Calculated properties

At the GGA-PBE level, Ru3IrO8 (Cmmm) shows a bulk modulus of 260 GPa.
In experiments on InN (Fm-3m), the bulk modulus is 170 GPa (rocksalt). At the GGA-PBE level, rocksalt InN shows a bulk modulus of 162 GPa.
According to RPBE, CuAu-ordered Ga0.5Al0.5As (P-4m2) has a bulk modulus of 60 GPa.
According to SevenNet-l3i5 (machine-learned potential), Ru3Rh2 (C2/m) has a bulk modulus of 277 GPa.
According to PET-OMat-S+D3(BJ) (machine-learned potential), ZrSSe (P3m1) has a bulk modulus of 40 GPa.
According to EAM (force field), TiCu (P-6m2) (remark: doubtful: it relaxed to a cell whose proportions differ from the given one's by over 8%) has a bulk modulus of 97 GPa.
At the CHGNet 0.3.0 (machine-learned potential) level, purple plague (AuAl2) (Fm-3m) shows a bulk modulus of 105 GPa.
At the GGA-PBE level, ordered In0.75Ga0.25As (P-43m) shows a bulk modulus of 51 GPa.
At the r²SCAN level, InGaAlAs3 (P63mc) shows a bulk modulus of 67 GPa.
According to GGA-PBEsol, HfW2MoO8 (P2/m) has a bulk modulus of 256 GPa.
At the GGA-PBEsol level, SnSi2 (I-4m2) shows a bulk modulus of 70 GPa.
At the DFT-LDA level, BeGeAs2 (R3m) (remark: doubtful) shows a bulk modulus of 79 GPa.
At the SevenNet-l3i5 (machine-learned potential) level, GeHfO3 (Pm-3m) shows a bulk modulus of 171 GPa.
According to MACE-MPA-0 (machine-learned potential), GaInSiGeO7 (P1) has a bulk modulus of 133 GPa.
At the PET-MAD-S 1.6 (machine-learned potential) level, Sc3Y2AlN6 (P3m1) shows a bulk modulus of 130 GPa.
At the SevenNet-l3i5 (machine-learned potential) level, ordered Cd0.5Zn0.5SnO3 (R3) shows a bulk modulus of 130 GPa.